When a (001) slab of Nb4SrBaO12 (#123) (terminated by half a layer of SrO2 over Nb2O4) is calculated with r2SCAN, the filled surface-state level above E_v is 0.11 eV and the direction-averaged surface stress (tensile positive) is 1.2 N/m.
We ran r2SCAN on a (101) slab of MgCuLaSe3 (#11) (terminated by Se over Mg) and found that its filled surface-state level above E_v is 0.33 eV and its direction-averaged surface stress (tensile positive) is -0.7 N/m.
When the (001) surface of AsPO5 (P212121) (ending in 2 O over As) is calculated with r2SCAN, the filled surface-state level above E_v is 0.76 eV and the direction-averaged surface stress (tensile positive) is -0.4 N/m.
When the (100) surface of BaZrSiO5 (C2/c) (ending in O over O and BaZrSiO) is calculated with r2SCAN, the filled surface-state level above E_v is 0.24 eV and the direction-averaged surface stress (tensile positive) is 2.4 N/m.
When a (001) slab of Ba4P2O (#139) (terminated by Ba over P) is calculated with r²SCAN+rVV10, the filled surface-state level above E_v is 0.42 eV and the direction-averaged surface stress (tensile positive) is 1.5 N/m.
When the (10-10) surface of BaCaMgF6 (P-31c) (ending in Ca (out of CaMg) over 2 F, 2 F, Mg (out of CaMg) and 2 F) is calculated with r2SCAN, the filled surface-state level above E_v is 0.63 eV and the direction-averaged surface stress (tensile positive) is 0.2 N/m.
We ran r2SCAN on the (100) surface of GaNbO4 (C2/m) (ending in O over Nb) and found that its filled surface-state level above E_v is 0.58 eV and its direction-averaged surface stress (tensile positive) is -0.5 N/m.
We ran r2SCAN on a (10-14) slab of YSr2SbO6 (#148) (terminated by O over O and Sr2YSbO2) and found that its filled surface-state level above E_v is 0.63 eV, its unoccupied surface-state position below the conduction band edge is 1.18 eV and its direction-averaged surface stress (tensile positive) is 0.7 N/m.
We ran r²SCAN+rVV10 on the (001) surface of AgMg2GaTe4 (I-42m) (ending in half a plane of Mg over 2 Te) and found that its filled surface-state level above E_v is 0.37 eV and its direction-averaged surface stress (tensile positive) is 0.2 N/m.
When a (100) slab of ZnBa2S3 (#62) (terminated by Ba over S (out of ZnS), half a layer of Ba, S, Zn (out of ZnS) and S) is calculated with r²SCAN+rVV10, the filled surface-state level above E_v is 0.36 eV, the unoccupied surface-state position below the conduction band edge is 0.56 eV and the direction-averaged surface stress (tensile positive) is 0.0 N/m.
When the (001) surface of Ba5Sb3F (I4/mcm) (ending in half a plane of SbF over 2 Ba) is calculated with r²SCAN+rVV10, the filled surface-state level above E_v is 0.11 eV and the direction-averaged surface stress (tensile positive) is -0.6 N/m.
We ran r2SCAN on a (11-1) slab of Nb2Sn2O7 (#12) (terminated by 2 O over SnNb) and found that its filled surface-state level above E_v is 0.12 eV and its direction-averaged surface stress (tensile positive) is -1.1 N/m.